According to RPBE, Sb substituting for Si at the (011) twin boundary in MnP-type NiSi (one solute atom per 0.66 nm²) (remark: not checked against measurements) has a segregation energy at the most stable site, relative to a substitutional site in bulk NiSi (negative = favorable segregation) of -0.21 eV.